Simulation summary

We ran r2SCAN on HSE06 geometries on Fe on Zn's site in wurtzite ZnO [P63mc] (charge +1, spin 5/2, about C3v symmetry, nucleus: Zn with 4 O at 1.95 to 2.03 Å, 3.26 Å from the atom with the most spin, mean of 9 alike) and found that its CQ(⁶⁷Zn) is 11.0 MHz and its Voronoi spin population of the atom is 0.007 electrons.
When substitutional Ag on the Ga site (AgGa) in InGaZnO4 [P2/m] (Ga and Zn ordered in rows, charge +1, spin 1/2, about Cs symmetry, nucleus: Zn with 4 O at 1.95 to 1.99 Å, 1.99 Å from the atom with the most spin, mean of 2 alike) is calculated with DD-PBE0 on HSE06 geometries, the CQ(⁶⁷Zn) is 11.0 MHz and the Voronoi spin population of the atom is 0.011 electrons.